With r2SCAN+rVV10//rev-vdW-DF2, we obtain for the reaction Ni(acac)2* → Ni(CH3C(O)CC(CH3)O)(acac)* + H* on Al/Ni-terminated NiAl(110) precovered with 1.8 CH3CH(CH2)CH3 per nm² (1.64 nm² cell, acac: acetylacetonate) (remark: the same calculation in rev-vdW-DF2 missed its lab check on clean surfaces' barriers; any barrier to entering the layer is left out) an ETS − E(gas-phase reactant) of -0.19 eV.